DFT results

| Compound | System | Method | Remark | Shift of the onset of the O K-edge absorption (relative to the same atom without the defect) [eV] | Shift of the centroid of the O K-edge absorption (relative to the same atom without the defect) [eV] |
|---|---|---|---|---|---|
| low-density a-InGaZnO4 (ρ = 4.75 g/cm³) | O atom (neighbours Zn at 1.87 Å (which has 3 O), Zn at 1.95 Å (4 O), Ga at 2.04 Å (3 O); 2.96 Å from the defect) at an O vacancy (charge 0; the missing O was bonded to 1 In and 2 Ga; nearest metals Ga at 1.5 Å, In at 1.9 Å, Ga at 2.7 Å, Zn at 3.2 Å and Zn at 3.3 Å) | r2SCAN with half a core hole | such values missed their lab check; a learned potential made the glass | -0.73 | -0.09 |